First-principles data

[evGW@r2SCAN] ordered Sn₀.₅Si₂.₅N₄ [Pm], +6.75% shear strain between [010] and [001]: strong-absorption edge at α = 10 × 10⁴ cm⁻¹ = 6.403 eV, reflectance (589 nm) = 10.40 %, refractive index at a wavelength of 589 nm = 1.952, optical extinction coefficient at a wavelength of 589 nm = 0.000, refractive index at a wavelength of 193 nm = 2.350, optical extinction coefficient at a wavelength of 193 nm = 0.155
[DFT-PBEsol] BaZnO2 [P4/nmm]: strong-absorption edge at α = 10 × 10⁴ cm⁻¹ = 3.500 eV, reflectance (589 nm) = 15.63 %, refractive index at a wavelength of 589 nm = 2.308, optical extinction coefficient at a wavelength of 589 nm = 0.000, refractive index at a wavelength of 193 nm = 2.553, optical extinction coefficient at a wavelength of 193 nm = 1.207
[DFT-r2SCAN] post-perovskite magnesium metagermanate: strong-absorption edge at α = 10 × 10⁴ cm⁻¹ = 5.219 eV, reflectance (589 nm) = 9.949 %, refractive index at a wavelength of 589 nm = 1.921, optical extinction coefficient at a wavelength of 589 nm = 0.000, refractive index at a wavelength of 193 nm = 2.184, optical extinction coefficient at a wavelength of 193 nm = 0.243 [measured: MgGeO3 (phase not stated): refractive index 1.755 (at 589 nm, middle principal value)]
[DFT-PBEsol] CdHg₂Zn₃Se₆ [Pmm2]: strong-absorption edge at α = 10 × 10⁴ cm⁻¹ = 1.874 eV, reflectance (589 nm) = 32.96 %, refractive index at a wavelength of 589 nm = 3.416, optical extinction coefficient at a wavelength of 589 nm = 0.938, refractive index at a wavelength of 193 nm = 2.143, optical extinction coefficient at a wavelength of 193 nm = 1.804
[LAK] YAlO₂S [P4mm]: strong-absorption edge at α = 10 × 10⁴ cm⁻¹ = 5.194 eV, reflectance (589 nm) = 12.72 %, refractive index at a wavelength of 589 nm = 2.109, optical extinction coefficient at a wavelength of 589 nm = 0.000, refractive index at a wavelength of 193 nm = 2.851, optical extinction coefficient at a wavelength of 193 nm = 0.856
[DFT-HSE06] SrGa2P2 [P63/mmc], on the lattice of SrAl2P2: strong-absorption edge at α = 10 × 10⁴ cm⁻¹ = 2.507 eV, reflectance (589 nm) = 33.38 %, refractive index at a wavelength of 589 nm = 3.728, optical extinction coefficient at a wavelength of 589 nm = 0.176, refractive index at a wavelength of 193 nm = 1.537, optical extinction coefficient at a wavelength of 193 nm = 2.621
[DFT-HSE06] Cs₃InF₆ [I4/mmm]: strong-absorption edge at α = 10 × 10⁴ cm⁻¹ = 8.162 eV, reflectance (589 nm) = 3.559 %, refractive index at a wavelength of 589 nm = 1.465, optical extinction coefficient at a wavelength of 589 nm = 0.000, refractive index at a wavelength of 193 nm = 1.580, optical extinction coefficient at a wavelength of 193 nm = 0.000
[mTASK] Bi2GeN2O2 [P-3m1]: strong-absorption edge at α = 10 × 10⁴ cm⁻¹ = 3.122 eV, reflectance (589 nm) = 21.98 %, refractive index at a wavelength of 589 nm = 2.765, optical extinction coefficient at a wavelength of 589 nm = 0.021, refractive index at a wavelength of 193 nm = 1.878, optical extinction coefficient at a wavelength of 193 nm = 1.634
[DFT-r2SCAN] Sr2AlTaO6 [P4/mmm], P4/mmm order with 67% unlike pairs: strong-absorption edge at α = 10 × 10⁴ cm⁻¹ = 4.127 eV, reflectance (589 nm) = 13.14 %, refractive index at a wavelength of 589 nm = 2.137, optical extinction coefficient at a wavelength of 589 nm = 0.000, refractive index at a wavelength of 193 nm = 1.751, optical extinction coefficient at a wavelength of 193 nm = 0.826
[DFT-r2SCAN] LuSiO [R3̄m]: strong-absorption edge at α = 10 × 10⁴ cm⁻¹ = 2.094 eV, reflectance (589 nm) = 34.99 %, refractive index at a wavelength of 589 nm = 3.831, optical extinction coefficient at a wavelength of 589 nm = 0.482, refractive index at a wavelength of 193 nm = 1.681, optical extinction coefficient at a wavelength of 193 nm = 1.919
[DFT-r2SCAN] BeMnTe2 [I-42d]: strong-absorption edge at α = 10 × 10⁴ cm⁻¹ = 2.635 eV, reflectance (589 nm) = 26.13 %, refractive index at a wavelength of 589 nm = 3.092, optical extinction coefficient at a wavelength of 589 nm = 0.001, refractive index at a wavelength of 193 nm = 2.003, optical extinction coefficient at a wavelength of 193 nm = 2.381
[rVV10] Xe [Fm-3m]: strong-absorption edge at α = 10 × 10⁴ cm⁻¹ = 6.562 eV, reflectance (589 nm) = 6.743 %, refractive index at a wavelength of 589 nm = 1.702, optical extinction coefficient at a wavelength of 589 nm = 0.000, refractive index at a wavelength of 193 nm = 2.177, optical extinction coefficient at a wavelength of 193 nm = 0.136 [measured: Xe (solid, Fm-3m): refractive index 1.485 (at 589 nm, 80 K)]
[DFT-PBEsol] CuNbO3 [P21/c], +1% biaxial strain in the (001) plane: strong-absorption edge at α = 10 × 10⁴ cm⁻¹ = 1.500 eV, reflectance (589 nm) = 36.99 %, refractive index at a wavelength of 589 nm = 3.316, optical extinction coefficient at a wavelength of 589 nm = 1.556, refractive index at a wavelength of 193 nm = 1.851, optical extinction coefficient at a wavelength of 193 nm = 1.451
[DFT-r2SCAN] monoclinic strontium aluminate: strong-absorption edge at α = 10 × 10⁴ cm⁻¹ = 6.377 eV, reflectance (589 nm) = 6.331 %, refractive index at a wavelength of 589 nm = 1.672, optical extinction coefficient at a wavelength of 589 nm = 0.000, refractive index at a wavelength of 193 nm = 1.996 [measured: refractive index 1.649 (at 589 nm, least principal value)]
[GW (G₀W₀@r2SCAN)] SrBi₂O₆ [P3̄1m], +3% uniaxial strain along [11-20]: strong-absorption edge at α = 10 × 10⁴ cm⁻¹ = 3.572 eV, reflectance (589 nm) = 12.23 %, refractive index at a wavelength of 589 nm = 2.076, optical extinction coefficient at a wavelength of 589 nm = 0.000, refractive index at a wavelength of 193 nm = 2.046, optical extinction coefficient at a wavelength of 193 nm = 0.594
[evGW0@r2SCAN] LaAlSe₂ [Cm], at 3 GPa: strong-absorption edge at α = 10 × 10⁴ cm⁻¹ = 2.457 eV, reflectance (589 nm) = 33.26 %, refractive index at a wavelength of 589 nm = 3.720, optical extinction coefficient at a wavelength of 589 nm = 0.129, refractive index at a wavelength of 193 nm = 2.736, optical extinction coefficient at a wavelength of 193 nm = 2.096
[DFT-PBEsol] Cd3MgS3Se [Amm2]: strong-absorption edge at α = 10 × 10⁴ cm⁻¹ = 2.759 eV, reflectance (589 nm) = 20.86 %, refractive index at a wavelength of 589 nm = 2.659, optical extinction coefficient at a wavelength of 589 nm = 0.225, refractive index at a wavelength of 193 nm = 2.115, optical extinction coefficient at a wavelength of 193 nm = 1.604
[SCAN] HfZrTiSnS8 [P2/m]: strong-absorption edge at α = 10 × 10⁴ cm⁻¹ = 1.704 eV, reflectance (589 nm) = 36.07 %, refractive index at a wavelength of 589 nm = 3.698, optical extinction coefficient at a wavelength of 589 nm = 1.033, refractive index at a wavelength of 193 nm = 2.417, optical extinction coefficient at a wavelength of 193 nm = 2.000
[B1WC] SrAsH [R3m], +1.5% biaxial strain in the (0001) plane, other dimensions held: strong-absorption edge at α = 10 × 10⁴ cm⁻¹ = 2.724 eV, reflectance (589 nm) = 21.49 %, refractive index at a wavelength of 589 nm = 2.728, optical extinction coefficient at a wavelength of 589 nm = 0.000, refractive index at a wavelength of 193 nm = 2.297, optical extinction coefficient at a wavelength of 193 nm = 1.583
[DFT-r2SCAN] filled beta-cristobalite-type CsTaN₂: strong-absorption edge at α = 10 × 10⁴ cm⁻¹ = 2.700 eV, reflectance (589 nm) = 21.64 %, refractive index at a wavelength of 589 nm = 2.740, optical extinction coefficient at a wavelength of 589 nm = 0.000, refractive index at a wavelength of 193 nm = 2.041, optical extinction coefficient at a wavelength of 193 nm = 0.642
[MN15-L] HfPtS₃Te [P3m1], +3% uniaxial strain along [0001]: strong-absorption edge at α = 10 × 10⁴ cm⁻¹ = 1.521 eV, reflectance (589 nm) = 35.89 %, refractive index at a wavelength of 589 nm = 3.350, optical extinction coefficient at a wavelength of 589 nm = 1.407, refractive index at a wavelength of 193 nm = 2.327, optical extinction coefficient at a wavelength of 193 nm = 1.680
[B3LYP] Sr₂OTe [P4/nmm], at 2 GPa: strong-absorption edge at α = 10 × 10⁴ cm⁻¹ = 4.372 eV, reflectance (589 nm) = 14.06 %, refractive index at a wavelength of 589 nm = 2.200, optical extinction coefficient at a wavelength of 589 nm = 0.000, refractive index at a wavelength of 193 nm = 2.332, optical extinction coefficient at a wavelength of 193 nm = 1.357
[rev-vdW-DF2] AgH₄WNS₄ [I4̄]: strong-absorption edge at α = 10 × 10⁴ cm⁻¹ = 1.924 eV, reflectance (589 nm) = 34.09 %, refractive index at a wavelength of 589 nm = 3.373, optical extinction coefficient at a wavelength of 589 nm = 1.161, refractive index at a wavelength of 193 nm = 1.745, optical extinction coefficient at a wavelength of 193 nm = 1.392
[DD-r2SCANH] Pb2ZnF6 [I4/mmm]: strong-absorption edge at α = 10 × 10⁴ cm⁻¹ = 8.357 eV, reflectance (589 nm) = 6.276 %, refractive index at a wavelength of 589 nm = 1.669, optical extinction coefficient at a wavelength of 589 nm = 0.000, refractive index at a wavelength of 193 nm = 1.872, optical extinction coefficient at a wavelength of 193 nm = 0.000
[SG4] InWN₃ [Pmc2₁], on the lattice of YWN3: strong-absorption edge at α = 10 × 10⁴ cm⁻¹ = 1.803 eV, reflectance (589 nm) = 43.48 %, refractive index at a wavelength of 589 nm = 4.338, optical extinction coefficient at a wavelength of 589 nm = 1.484, refractive index at a wavelength of 193 nm = 2.263, optical extinction coefficient at a wavelength of 193 nm = 1.956
[DFT-r2SCAN] cadmium metaborate (CdB₂O₄) [Cccm]: strong-absorption edge at α = 10 × 10⁴ cm⁻¹ = 5.645 eV, reflectance (589 nm) = 7.985 %, refractive index at a wavelength of 589 nm = 1.788, optical extinction coefficient at a wavelength of 589 nm = 0.000, refractive index at a wavelength of 193 nm = 2.044, optical extinction coefficient at a wavelength of 193 nm = 0.274
[PBE0-1/3] ordered Sn₀.₂₅Ge₀.₅Si₀.₂₅Se₂ [P4̄]: strong-absorption edge at α = 10 × 10⁴ cm⁻¹ = 4.017 eV, reflectance (589 nm) = 20.46 %, refractive index at a wavelength of 589 nm = 2.652, optical extinction coefficient at a wavelength of 589 nm = 0.000, refractive index at a wavelength of 193 nm = 3.269, optical extinction coefficient at a wavelength of 193 nm = 1.938
[DFT-r2SCAN] germanium-III, +3% biaxial strain in the (100) plane: strong-absorption edge at α = 10 × 10⁴ cm⁻¹ = 1.267 eV, reflectance (589 nm) = 58.74 %, refractive index at a wavelength of 589 nm = 5.710, optical extinction coefficient at a wavelength of 589 nm = 3.213, refractive index at a wavelength of 193 nm = 0.882, optical extinction coefficient at a wavelength of 193 nm = 2.436 [measured: unstrained Ge (Fd-3m): refractive index 4.01 (infrared window data)]
[rev-vdW-DF2] trigonal selenium (remark: doubtful: it relaxed to a cell whose proportions differ from the given one's by over 8%): strong-absorption edge at α = 10 × 10⁴ cm⁻¹ = 1.100 eV, reflectance (589 nm) = 56.36 %, refractive index at a wavelength of 589 nm = 5.991, optical extinction coefficient at a wavelength of 589 nm = 2.457, refractive index at a wavelength of 193 nm = 1.373, optical extinction coefficient at a wavelength of 193 nm = 1.264 [measured: refractive index 2.79 (trigonal, single crystal, at 1060 nm, in the basal plane, 296 K)]
[DFT-HSE06] Mg₂SnO₃ [P2/m]: strong-absorption edge at α = 10 × 10⁴ cm⁻¹ = 1.024 eV, reflectance (589 nm) = 18.06 %, refractive index at a wavelength of 589 nm = 2.443, optical extinction coefficient at a wavelength of 589 nm = 0.267, refractive index at a wavelength of 193 nm = 1.936, optical extinction coefficient at a wavelength of 193 nm = 0.994
[DD-RSH-CAM] RbBrI₆ [R3̄m]: strong-absorption edge at α = 10 × 10⁴ cm⁻¹ = 2.770 eV, reflectance (589 nm) = 20.98 %, refractive index at a wavelength of 193 nm = 1.675, optical extinction coefficient at a wavelength of 193 nm = 0.098
[DFT-HSE06] TlAlPo2 [I4/mcm], +3% biaxial strain in the (001) plane: strong-absorption edge at α = 10 × 10⁴ cm⁻¹ = 1.931 eV, reflectance (589 nm) = 36.38 %, refractive index at a wavelength of 589 nm = 3.916, optical extinction coefficient at a wavelength of 589 nm = 0.675, refractive index at a wavelength of 193 nm = 1.451, optical extinction coefficient at a wavelength of 193 nm = 2.221